{"formula": "amorphous Hf0.89Si0.11O2", "xc": "r²SCAN+rVV10", "remark": "a learned potential made the glass", "dens. [g/cc]": 8.794, "elastic modulus (E) [GPa]": 146.527, "average cation coordination": 6.185, "avg. bond length [angstrom]": 2.074, "energy of formation ΔEf [eV/atom]": -3.644}
{"formula": "amorphous HfO2-Al2O3-ZrO2 (13.5 mol% ZrO2 and 12.4 mol% Al2O3, balance HfO2)", "xc": "r²SCAN+rVV10", "remark": "a learned potential made the glass", "dens. [g/cc]": 7.817, "elastic modulus (E) [GPa]": 142.616, "average cation coordination": 5.952, "avg. bond length [angstrom]": 2.052, "energy of formation ΔEf [eV/atom]": -3.608}